HSE06 (partly with r2SCAN force constants) + T-matrix and Boltzmann transport gives substitutional iron on the silicon site in 4H-silicon carbide (hexagonal Si position in the 4H lattice, charge q = -1, 5 unpaired e⁻, free-carrier scattering omitted, defects at 1E20/cm3) (remark: the same calculation in r2SCAN missed its lab check on dopants that give free carriers; the defect's scattering is probably a little low; leaves out scattering by the defect's spin or reorientation) an average inverse relaxation time for phonon-defect scattering at 2 THz (force-constant change ΔK only) of 0.068 ns⁻¹, an average inverse relaxation time for phonon-defect scattering at 3 THz (force-constant change ΔK only) of 0.34 ns⁻¹, an average inverse relaxation time for phonon-defect scattering at 4 THz (force-constant change ΔK only) of 1.1 ns⁻¹, an average inverse relaxation time for phonon-defect scattering at 6 THz (force-constant change ΔK only) of 8.3 ns⁻¹, an average inverse relaxation time for phonon-defect scattering at 8 THz (force-constant change ΔK only) of 61 ns⁻¹ and an average inverse relaxation time for phonon-defect scattering at 12 THz (force-constant change ΔK only) of 50 ns⁻¹.